Task: estimate the r2SCAN+U result for Co₃(P₂O₇)₂ (P2₁/c).
Answer: density 3.62 g/cm³ and energy above competing phases 41 meV/atom

Q: What does r2SCAN give for KIr₂As₂ (potassium iridium arsenide) (I4/mmm)?
A: The net moment is 0.00 μB/atom.

Task: estimate the HSE06 result for Li₅Ca₂Zr₃N₇ (lithium calcium zirconium nitride) (R3m).
Answer: theoretical least direct gap 2.45 eV

Task: estimate the HSE06 result for TlLaO₂ (thallium lanthanum oxide) (R3̄m).
Answer: theoretical least direct gap 2.83 eV

Q: What does r2SCAN give for cesium chromium triiodide (C2/c)?
A: The volume is 41.1 Å³/atom.

Task: estimate the r2SCAN result for Yb₂SnS₄ (ytterbium tin sulfide) (Cmmm).
Answer: density 5.77 g/cm³, energy above competing phases 17 meV/atom, cohesive energy 4.36 eV/atom and states at Fermi level 1.39 per eV per atom

Task: estimate the r2SCAN result for BaMnNH (P4/nmm).
Answer: density 5.51 g/cm³, energy above competing phases 89 meV/atom and cohesive energy 3.67 eV/atom

Q: What does r2SCAN give for Li₂ZrBr₆ (lithium zirconium bromide) (P3̄1c)?
A: The energy of formation is -1.66 eV/atom.

Task: estimate the PBE result for TmRhTe (thulium rhodium telluride) (F4̄3m).
Answer: energy of formation -1.09 eV/atom

Q: What does r2SCAN give for Pt2SeBr2 (I-4m2)?
A: The density is 8.22 g/cm³, the energy above competing phases is -12 meV/atom and the cohesive energy is 3.68 eV/atom.

Q: What does PBEsol give for β-molybdenum diboride (R3̄m)?
A: The theoretical band gap is 0.00 eV.
Experimentally, MoB2 (phase not stated) has a band gap of 0 eV (a metal, no gap).

Q: What does r2SCAN+rVV10 give for ZnSi(OH)₆ (R3)?
A: The density is 3.34 g/cm³, the energy above competing phases is 39 meV/atom and the cohesive energy is 4.23 eV/atom.

Q: What does r2SCAN+U give for K₂CrF₅ (potassium chromium fluoride) (P4/mmm)?
A: The volume is 16.9 Å³/atom.

Task: estimate the r2SCAN linear response, Monte Carlo result for NaFeSe₂ (sodium iron selenide) (I4̄2d).
Answer: Néel temperature by linear response 862 K

Task: estimate the r2SCAN result for intermetallic Rb₄Au₅ (R3̄m).
Answer: density 7.50 g/cm³, energy above competing phases 23 meV/atom, cohesive energy 2.55 eV/atom and states at Fermi level 0.32 per eV per atom

Task: estimate the r2SCAN result for Cs₃PrS₃ (cesium praseodymium sulfide) (C2/m).
Answer: volume 43.0 Å³/atom